We ran harmonic transition-state theory on rev-vdW-DF2 on the reaction HCOOH* → HCO* + OH* on Ru(10-15) precovered with 2.4 Me-amd per nm² (1.69 nm² cell, Me-amd: N,N'-dimethylacetamidinate) (remark: this method missed its lab check on clean surfaces' barriers; any barrier to entering the layer is left out) and found that its common logarithm of the reaction probability per surface collision from the gas phase at 300 °C, layer blocking not included is -0.1.

When the reaction Mo(CH2CHCH2)Cp(CO)2* → Mo(CH2CCH2)Cp(CO)2* + H* on Mo(321) precovered with 10.8 O per nm² (slab area 1.67 × 10⁻¹⁴ cm² per cell) is calculated with harmonic transition-state theory on rev-vdW-DF2 (remark: this method missed its lab check on clean surfaces' barriers; may be too fast, as any rise to the separated fragments isn't counted), the common logarithm of the reaction probability per surface collision from the gas phase at 300 °C, layer blocking not included is -8.6.

We ran harmonic transition-state theory on r2SCAN+rVV10//rev-vdW-DF2 on the reaction Ir(C2H4)2(Cp)* → Ir(cyclo[CCHCHCHCH])(C2H4)2* + H* on Ir(111) precovered with 3.7 NH per nm² (slab area 1.61 × 10⁻¹⁴ cm² per cell) (remark: the same calculation in rev-vdW-DF2 missed its lab check on clean surfaces' barriers; the layer has a lower arrangement that the search missed; the layer rearranges into a lower form than its reference; the search may have missed a lower arrangement of the layer; any barrier to entering the layer is left out; may be too fast, as any rise to the separated fragments isn't counted) and found that its common logarithm of the reaction probability per surface collision from the gas phase at 300 °C, layer blocking not included is 0.0.

We ran harmonic transition-state theory on optB88-vdW//rev-vdW-DF2 on RhCl(CO)2(a) → Rh(CO)2(a) + Cl(a) on the Rh(111) surface with a preadsorbed aluminum density of 11.9 atoms/nm² (slab area 1.01 × 10⁻¹⁴ cm² per cell) (remark: the same calculation in rev-vdW-DF2 missed its lab check on clean surfaces' barriers; the search may have missed a lower arrangement of the layer; may be too fast, as any rise to the separated fragments isn't counted) and found that its log10 of the reactive sticking coefficient at 300 °C is 0.0.